DFT results

Compound, System, Theory, Remark, "Shortest hafnium–ruthenium distance, from the molecule to the surface [angstrom]", "Shortest chlorine–ruthenium distance, from the molecule to the surface [angstrom]", Adsorption-induced elongation of the molecule's longest-stretched Hf-Cl bond [%], net Bader charge on the adsorbed molecule [e]
bare Ru(10-10), "HfCl4 adsorbed, 0.92 nm² cell", r2SCAN+rVV10, r2SCAN+rVV10's magnetism here may be an artefact, 2.56, 2.43, 9, -0.34